With DFT-PBEsol, we obtain for zinc-blende GaAs in F-43m, No. 216 (-2% biaxial strain in the (001) plane) a calculated band gap of 0.5 eV. Measurements on unstrained GaAs (F-43m) find a band gap of 1.43 eV (bulk).
Calculations on zinc-blende ZnSe with HSE06@PBE yield a calculated band gap of 2.4 eV. In experiments on it, the band gap is 2.6 eV (0 K).
Calculations on ordered Si0.5Ge0.5 in P-3m1, No. 164 (+2% biaxial strain in the (0001) plane) with DFT-PBEsol yield a calculated band gap of 0.0 eV. Measurements on Si0.5Ge0.5 (alloy, amorphous) find an optical gap of 1.43 eV (film, hydrogenated a-Si,Ge:H, about 50 at.% Ge, magnetron sputtered, Tauc plot).
Calculations on NaBiTe2 in R-3m with PBE0@PBE yield a calculated band gap of 2.2 eV.